{"formula": "one Re atom on a free-standing trigonal-prismatic (1H) MoS₂ monolayer with two adjacent S top-bottom pairs missing", "xc": "RPBE on r²SCAN+rVV10 geometries", "remark": "not checked against measurements; a trap on the path costs more to leave; leaving the opening costs more", "penetration barrier through the sheet from the landing site [eV]": 1.75}
{"formula": "Zn single atom on free-standing 1H-phase MoS₂ monolayer with one Nb dopant occupying one Mo site", "xc": "r²SCAN+rVV10", "remark": "not checked against measurements", "penetration barrier through the sheet from the landing site [eV]": 5.18}
{"formula": "one Mg atom on free-standing monolayer 1T-SnS2 with two S vacancies, one in each face and as close as they can be", "xc": "RPBE on r²SCAN+rVV10 geometries", "remark": "not checked against measurements; may not be converged; a trap on the path costs more to leave", "penetration barrier through the sheet from the landing site [eV]": 1.04}
{"formula": "lone Ca atom on free-standing graphene with a V3 trivacancy", "xc": "RPBE on r²SCAN+rVV10 geometries", "remark": "not checked against measurements; leaving the opening costs more", "penetration barrier through the sheet from the landing site [eV]": 2.28}
{"formula": "one Re atom on free-standing graphene with a Stone-Wales defect", "xc": "r²SCAN+rVV10", "remark": "not checked against measurements", "penetration barrier through the sheet from the landing site [eV]": 3.34}
{"formula": "single V atom on freestanding pristine monolayer 1H-MoSe₂", "xc": "r²SCAN+rVV10", "remark": "not checked against measurements; the top is a crossing of two electronic states; a trap on the path costs more to leave; assumes that the spin changes freely", "penetration barrier through the sheet from the landing site [eV]": 1.22}
{"formula": "lone vanadium atom on a free-standing one-layer 1H-MoS₂ membrane with one missing S atom in the top face", "xc": "HSE06+rVV10 on r²SCAN+rVV10 geometries", "remark": "not checked against measurements", "ΔE‡ for downward passage through the sheet, relative to the landing site on the upper face [eV]": 3.72, "bottom-to-top penetration barrier (E_b) from the as-landed adsorbed state [eV]": 2.30}
{"formula": "individual Pb atom on free-standing graphene with a pore-6 defect (six atoms of one ring removed) and 6 N substitutionals on the rim sites", "xc": "r²SCAN+rVV10", "remark": "not checked against measurements; the atom falls into the opening, which then holds it; leaving the opening costs more", "penetration barrier through the sheet from the landing site [eV]": 0.00}
{"formula": "isolated Pd atom on a suspended pristine 1T-TiS₂ monolayer", "xc": "r²SCAN+rVV10", "remark": "not checked against measurements", "penetration barrier through the sheet from the landing site [eV]": 2.35}
{"formula": "one Ag atom on free-standing pristine monolayer 1H-WSe₂, at 6% biaxial tension", "xc": "HSE06+rVV10 on r²SCAN+rVV10 geometries", "remark": "not checked against measurements", "penetration barrier through the sheet from the landing site [eV]": 1.81}
{"formula": "single Mo atom on freestanding pristine monolayer 1H-MoTe₂", "xc": "rev-vdW-DF2 on r²SCAN+rVV10 geometries", "remark": "not checked against measurements; a trap on the path costs more to leave; assumes that the spin changes freely", "penetration barrier through the sheet from the landing site [eV]": 0.71}
{"formula": "one Cu atom on free-standing monolayer 1H-WS2 with O in place of one S of the upper face", "xc": "rev-vdW-DF2 on r²SCAN+rVV10 geometries", "remark": "not checked against measurements", "ΔE‡ for downward passage through the sheet, relative to the landing site on the upper face [eV]": 4.84, "bottom-to-top penetration barrier (E_b) from the as-landed adsorbed state [eV]": 4.92}
{"formula": "single Au atom on freestanding monolayer h-BN with one B vacancy", "xc": "RPBE on r²SCAN+rVV10 geometries", "remark": "not checked against measurements; assumes that the spin changes freely; leaving the opening costs more", "penetration barrier through the sheet from the landing site [eV]": 0.85}
{"formula": "one antimony atom on an unsupported, defect-free monolayer of GaSe", "xc": "RPBE on r²SCAN+rVV10 geometries", "remark": "not checked against measurements; assumes that the spin changes freely", "penetration barrier through the sheet from the landing site [eV]": 1.00}
{"formula": "Sn adatom on free-standing 1L 1H-TaS₂ with one top-face S atom exchanged for O", "xc": "r²SCAN+rVV10 on rev-vdW-DF2 geometries", "remark": "not checked against measurements; noisy, as this method makes the sheet falsely magnetic", "ΔE‡ for downward passage through the sheet, relative to the landing site on the upper face [eV]": 5.78, "bottom-to-top penetration barrier (E_b) from the as-landed adsorbed state [eV]": 5.71}
{"formula": "W adatom (single atom) on defect-free freestanding graphene", "xc": "RPBE on r²SCAN+rVV10 geometries", "remark": "not checked against measurements; assumes that the spin changes freely", "penetration barrier through the sheet from the landing site [eV]": 5.22}
{"formula": "one Cs atom on free-standing monolayer 1H-WSe2 with two Se vacancies, one in each face and as close as they can be", "xc": "r²SCAN+rVV10", "remark": "not checked against measurements", "penetration barrier through the sheet from the landing site [eV]": 6.36}
{"formula": "single Zn atom on free-standing monolayer 1H-MoSe₂ with a V_MoSe6 vacancy complex (one Mo and its six Se neighbours missing)", "xc": "r²SCAN+rVV10", "remark": "not checked against measurements; the empty opening is metastable; the atom falls into the opening, which then holds it; leaving the opening costs more", "penetration barrier through the sheet from the landing site [eV]": 0.00}
{"formula": "one In atom adsorbed on free-standing monolayer graphene with a pentagon-heptagon grain boundary of tilt angle 21.8°", "xc": "HSE06+rVV10 on r²SCAN+rVV10 geometries", "remark": "not checked against measurements", "penetration barrier through the sheet from the landing site [eV]": 9.43}
{"formula": "one Ta atom on a free-standing 1H-MoTe₂ sheet with an isolated Mo vacancy", "xc": "RPBE on r²SCAN+rVV10 geometries", "remark": "not checked against measurements; a trap on the path costs more to leave; leaving the opening costs more", "penetration barrier through the sheet from the landing site [eV]": 0.12}
{"formula": "one Ag atom on free-standing pristine monolayer 1T-SnS2", "xc": "rev-vdW-DF2 on r²SCAN+rVV10 geometries", "remark": "not checked against measurements", "penetration barrier through the sheet from the landing site [eV]": 2.52}
{"formula": "lone platinum atom on a free-standing one-layer 1H-WSe₂ membrane with one missing Se atom in the top face", "xc": "r²SCAN+rVV10", "remark": "not checked against measurements", "ΔE‡ for downward passage through the sheet, relative to the landing site on the upper face [eV]": 5.01, "bottom-to-top penetration barrier (E_b) from the as-landed adsorbed state [eV]": 1.56}
{"formula": "Ta adatom on a free-standing 1T-ZrS₂ monolayer containing a single top-layer S vacancy", "xc": "RPBE on r²SCAN+rVV10 geometries", "remark": "not checked against measurements; may not be converged; a trap on the path costs more to leave", "ΔE‡ for downward passage through the sheet, relative to the landing site on the upper face [eV]": 1.08, "bottom-to-top penetration barrier (E_b) from the as-landed adsorbed state [eV]": 1.93}
{"formula": "one Ti atom on free-standing pristine monolayer 1T-HfS2", "xc": "rev-vdW-DF2 on r²SCAN+rVV10 geometries", "remark": "not checked against measurements; assumes that the spin changes freely", "penetration barrier through the sheet from the landing site [eV]": 2.83}